HSE06@PBE gives Bi4Sb2Te5Se (space group P3m1) (remark: doubtful: the step to a band edge, which was taken from another method's bands, may not hold here) a calculated HOMO-LUMO energy gap ΔE_HL of 0.115 eV.
r2SCAN+rVV10 gives PdSSe (space group P21/c) a calculated HOMO-LUMO energy gap ΔE_HL of 0.000 eV.
PBE+D3(BJ) predicts that P at the S position (next to 2 Sn and 1 Zr) in S4SnZr (space group P2/m) (x_P = 12.5%) has a calculated HOMO-LUMO energy gap ΔE_HL of 0.000 eV.
WC predicts that a neutral Ag vacancy defect in AgBaBi (space group P63/mmc) (periodic cell with 24 atoms) has a calculated HOMO-LUMO energy gap ΔE_HL of 0.000 eV.
PBE+D3(BJ) gives P at the Se position (site 4 of 4) in Mo3S4Se4W (space group P3m1) (x_P = 25%) a calculated HOMO-LUMO energy gap ΔE_HL of 0.000 eV.
PBE0 gives a neutral Ge-on-Si antisite (site 2 of 5) in Sn4Ge3Si5 (space group Cm) (36-atom cell) (remark: doubtful) a calculated HOMO-LUMO energy gap ΔE_HL of 1.318 eV.
DFT (LDA) gives a neutral Sb-on-Ge antisite (site 2 of 2) in Ge2Sb2Te5 (space group Cm) (36-atom cell) a calculated HOMO-LUMO energy gap ΔE_HL of 0.000 eV.
DFT-PBEsol predicts that InSbNi2O6 (space group R3) (remark: doubtful) has a calculated HOMO-LUMO energy gap ΔE_HL of 0.140 eV.
DFT-PBE predicts that Ti substituting for In in chalcopyrite CuInSe2 (space group I-42d) (1 in 8) has a calculated HOMO-LUMO energy gap ΔE_HL of 0.000 eV.
hybrid DFT (HSE06) gives Se at the S position (site 2 of 3) in SSb2Te2 (space group P3m1) (1 in every 9 substituted) a calculated HOMO-LUMO energy gap ΔE_HL of 0.142 eV.
DFT-PBE gives Cl at the Se position (site 2 of 5) in Hf2S3Se5Sn2 (space group Pm) (1 in every 10 substituted) a calculated HOMO-LUMO energy gap ΔE_HL of 0.000 eV.
DFT (LDA) predicts that a neutral Si vacancy defect (next to 3 C and 1 Ge) in ordered Si1.5Ge0.5C (space group C2) (periodic cell with 36 atoms) has a calculated HOMO-LUMO energy gap ΔE_HL of 0.116 eV.